Computed values

At the RPBE//rev-vdW-DF2 level, decomposition of surface-bound BHOC(CH3)(CHC(CH3)(O)) to adsorbed acetylacetonate and adsorbed BH on rhodium (100) (acac: acetylacetonate) (remark: a bond is so stretched that an adsorbate may be little more than its pieces; a lower path, on which other bonds change too, may exist; the barrier may be far too high, as the path may not begin at the reactant's lowest pose; further bonds break past the saddle) shows a barrier height from the adsorbed reactant to the transition state of 0.75 eV.
At the RPBE//rev-vdW-DF2 level, the reaction Hf(CH3)(Cp)* → Hf(CH3)* + (Cp)* on Hf/N-terminated HfN(100) (remark: DFT didn't follow the whole path) shows a barrier height from the adsorbed reactant to the transition state of 1.90 eV.